formula & symmetry & method & result \\
\hline
Zn$_3$BeO$_4$ & Pmn2$_1$, No. 31 & r2SCAN & r.m.s. amplitude of vibration of zinc parallel to the a axis at 298 K 0.079 Å; root-mean-square displacement of zinc atoms along b at 298 K 0.079 Å; 298 K rms displacement ⟨u_c²⟩^(1/2) of zinc atoms 0.081 Å; r.m.s. amplitude of vibration of beryllium parallel to the a axis at 298 K 0.077 Å; root-mean-square displacement of beryllium atoms along b at 298 K 0.076 Å; 298 K rms displacement ⟨u_c²⟩^(1/2) of beryllium atoms 0.076 Å \\
Cu2GaAlO4 & P-3m1 & r2SCAN & 298 K rms displacement ⟨u_c²⟩^(1/2) of oxygen atoms 0.060 Å; rms displacement of O perpendicular to c at 298 K 0.067 Å \\